PBEsol run on Cd2 Mg1 Se2 Te1 in P3m1, no. 156 finished: computed smallest valence-to-conduction band gap at the same k-point = 0.639 eV
PBEsol0 run on S1 Se7 Sn3 Ti1 in P3m1, no. 156, (0001) in-plane biaxial strain of +0.75% finished: computed smallest valence-to-conduction band gap at the same k-point = 1.597 eV